F substituting for O (site 2 of 5) in K2N2O5 (P1) (1 in 20) was studied in DFT (PBEsol) (remark: doubtful: the cell isn't fully relaxed), where its net spin moment of the cell equals 1 μB and its largest spin moment on one atom equals 0.303 μB.
Within DFT (r2SCAN), Y substituting for Zr (site 1 of 2) in HfZr3O8 (C222) (1 in 12) is found to have a net spin moment of the cell of 1 μB and a largest spin moment on one atom of 0.102 μB.
Within DFT (LDA), a neutral Ba interstitial in trigonal potassium barium antimonide KBaSb (No. 157) (27-atom supercell) (remark: doubtful) is found to have a net spin moment of the cell of 0.499 μB and a largest spin moment on one atom of 0.029 μB.
A neutral Li interstitial in In5AlSb6 (P3m1) (36-atom cell) was studied in N12 (remark: doubtful), where its net spin moment of the cell equals 0.102 μB and its largest spin moment on one atom equals 0.004 μB.